Computed values

| crystal | space group | method | shear modulus [GPa] | Young's modulus [GPa] |
|---|---|---|---|---|
| TbBe2H2 | P-3m1 | DFT (PBE) | 33 | 88 |
| TaCoNi | Imma | DFT (r2SCAN) | 104 | 270 |
| R-MnO2 | - | r²SCAN+U | 84 | 212 |
| LiLaGe | P-62m | DFT (r2SCAN) | 35 | 86 |
| Mg2Au | Pnma | DFT (PBE) | 23 | 60 |
| Pd2Ga | Pnma | DFT (PBE) | 43.2 | 118 |
| Ba2BiInSe5 | Cmc21 | r²SCAN+rVV10 | 21 | 54 |
| LuCu2 | Imma | DFT (PBE) | 26.1 | 71 |